{"compound": "CaY₂ZrO₆", "space_group": "Ibca, no. 73", "method": "r2SCAN", "magnetic moment per atom [μ_B/atom]": 0.00}
{"compound": "Tl₃MoCl₅", "space_group": "C2, no. 5", "method": "r²SCAN+U+rVV10", "crystallographic density D_x [g/cm3]": 5.63, "ΔE vs. competing phases [meV/atom]": 74}
{"compound": "UVN3", "space_group": "Pnma", "method": "r2SCAN", "magnetic moment per atom [μ_B/atom]": 0.40}
{"compound": "Si₄P₃H₇", "space_group": "P31m, no. 157", "method": "r2SCAN", "crystallographic density D_x [g/cm3]": 1.12, "E_coh [eV atom⁻¹]": 3.29}
{"compound": "TiSi₂O₆", "space_group": "P1̄, no. 2", "method": "r²SCAN+rVV10", "magnetic moment per atom [μ_B/atom]": 0.00}
{"compound": "Ni2TaSe3", "space_group": "P21/m", "method": "r²SCAN+rVV10", "crystallographic density D_x [g/cm3]": 7.71, "ΔE vs. competing phases [meV/atom]": 14, "E_coh [eV atom⁻¹]": 4.98, "electronic DOS g(E_F) [per eV per atom]": 0.47}
{"compound": "Cr₅Ga₃", "space_group": "I4/mcm, no. 140", "method": "r2SCAN", "magnetic moment per atom [μ_B/atom]": 0.00}
{"compound": "BaTeO3", "space_group": "P21/m", "method": "r2SCAN", "magnetic moment per atom [μ_B/atom]": 0.00}